Computed values

According to rev-vdW-DF2//r2SCAN+rVV10, tetrakis(dimethylamido)hafnium adsorbed on a full inhibitor layer of tris(dimethylamino)(methyl)silane (bound by SiMe(NMe2)3 + H* → SiC5H15N2* + C2H7N; 1.4 per nm²) on amorphous SiO2 with 4.1 OH per nm² (1.45 nm² cell) (remark: not checked against measurements; one patch of a glass that a learned potential made; the slab has a lower form) has a ΔE<sub>ads</sub> for the molecularly adsorbed state (negative = stable) of -0.82 eV.
At the optB88-vdW//r2SCAN+rVV10 level, (cyclopentadienyl)tris(dimethylamido)hafnium adsorbed on a full inhibitor layer of trichloro(propyl)silane (bound by Si(nPr)Cl3 → SiC3H7Cl* + 2 Cl*; 1.3 per nm²) on clean ruthenium (0001) surface (surface cell area 1.57 nm²) (remark: not checked against measurements) shows a ΔE<sub>ads</sub> for the molecularly adsorbed state (negative = stable) of -2.41 eV.